First-principles data

Q: What does rVV10+SOC give for monoclinic AuWSe4 (P2/m, no. 10) (at the lattice parameters of CrAuSe4)?
A: The density of states within about 0.4 eV of the Fermi level is 0.478 states/eV per atom.

Q: What does optB88-vdW give for orthorhombic Au3SF2 (Immm, no. 71)?
A: The density of states within about 0.4 eV of the Fermi level is 0.249 states/eV per atom.

Q: What does vdW-DF3-opt2 give for Sr2CaFe3Si6 (C2/m)?
A: The density of states within about 0.4 eV of the Fermi level is 0.710 states/eV per atom.

Task: estimate the r2SCAN+rVV10 result for Mg3Pd6Ag2Au (C2/m) (+1.6% biaxial strain in the (001) plane, other dimensions held).
Answer: density of states within about 0.4 eV of the Fermi level 0.341 states/eV per atom

Task: estimate the r2SCAN+rVV10 result for orthorhombic PbAl2Co2Si (Imma, no. 74).
Answer: density of states within about 0.4 eV of the Fermi level 0.316 states/eV per atom, spin polarisation near the Fermi level 17.14 % and largest spin moment on one atom 0.695 μB

Q: What does PBEsol give for tetragonal Pd5NiV2 (I4/mmm, no. 139)?
A: The density of states within about 0.4 eV of the Fermi level is 1.019 states/eV per atom, the spin polarisation near the Fermi level is 76.95 %, the shear modulus (Hill average) is 99.05 GPa, the Young's modulus (Hill average) is 257.3 GPa, the highest zone-centre vibration of the computed cell is 265.1 cm⁻¹ and the largest spin moment on one atom is 1.293 μB.

Task: estimate the r2SCAN result for orthorhombic FeSr2BaO5 (Immm, no. 71).
Answer: density of states within about 0.4 eV of the Fermi level 0.191 states/eV per atom, spin polarisation near the Fermi level 88.20 % and largest spin moment on one atom 3.392 μB

Q: What does SOGGA give for monoclinic Cd2TlPd6Pt3 (C2/m, no. 12)?
A: The density of states within about 0.4 eV of the Fermi level is 0.841 states/eV per atom.